Simulation summary

Task: estimate the DFT-PBE result for BiNa3O4 (space group P2/c) (remark: doubtful).
Answer: mh* (harmonic average over directions) 2.651 m0